First-principles data

Q: What does r²SCAN+rVV10 give for a surface Ni atom (bonded to 6 Al and 4 Ni, and to Cl and W of the adsorbate; level with the adsorbate-free surface's top heavy atom) beside intact adsorbed WCl6 on clean NiAl(110) (coverage = 1.08/nm2) (remark: partly dissociated, with a bond stretched by over 18%; may be in another magnetic state; at best metastable, as a reacted form is lower)?
A: The shortest bond length Ni-Al is 2.48 Å, the longest bond length Ni-Al is 2.56 Å, the shortest bond length Ni-Ni is 2.78 Å, the longest bond length Ni-Ni is 2.87 Å, the bond length Ni-Cl (to the adsorbate) is 2.27 Å and the bond length Ni-W (to the adsorbate) is 3.07 Å.